When a Mo atom (bonded to 4 N) of intact adsorbed Mo(NMe2)4 on amorphous Al2O3 surface at a coverage of 7.2 OH per nm² (0.90 nm⁻² coverage) is calculated with r2SCAN+rVV10 (remark: one small patch, and a learned potential made the glass; the surface is metastable, as it has a lower form; at best metastable, as a reacted form is lower), the minimum Mo–N bond length is 1.91 Å, the largest bonded Mo–N distance is 2.18 Å and the height above the topmost non-hydrogen atom of the adsorbate-free surface is 1.3 Å.
We ran r2SCAN+rVV10 on a Mo atom (in C10H24MoN3; bonded to 3 N, and to O of the surface) of the adsorbed product of the step O-H* + Mo(NtBu)2(NMe2)2 → O-Mo(NtBu)2(NMe2)* + HNMe2 on hydroxylated α-cristobalite SiO2(101) (single silanols, 4.9 OH/nm²) (0.61 nm⁻² coverage) (remark: the product may have lower forms) and found that its minimum Mo–N bond length is 1.74 Å, its largest bonded Mo–N distance is 1.94 Å, its bond length between adsorbate Mo and surface O is 1.92 Å and its height above the topmost non-hydrogen atom of the adsorbate-free surface is 1.5 Å.